## Cu-doped (10-12)[1-210] symmetric tilt GB in hcp Ru, lowest-energy site, one solute atom per 0.69 nm²
r²SCAN results
minimum Cu-Ru distance from the solute: 2.53 angstrom
net atomic charge of the Cu solute (Bader): 0.03 e
Voronoi atomic volume of segregated Cu: 12.8 Å^3